transition-state theory on rev-vdW-DF2//r2SCAN+rVV10 (no better than guessing on published processes) predicts that the initial uptake of MoCl5 after the inhibitor 1-hexene (100 Pa; a layer with a one-molecule gap in each cell wherever it stays) on adsorbate-free W(110) against non-crystalline Si₃N₄ with 4.3 NH₂ and 4.3 NH per square nanometre (precursor at 10 Pa) (remark: this method missed its lab check on sticking probabilities; first steps on ideal surfaces, not a film's selectivity; one patch of a glass that a learned potential made; the slab has a lower form; this approach missed its lab check on selectivity; uptake on Si3N4 may be too high; uptake on W(110) is rough) has a log10(R_W(110)/R_Si₃N₄) for uptake at 250 °C of 0.0 and a log10(R_W(110)/R_Si₃N₄) for uptake at 400 °C of -0.2.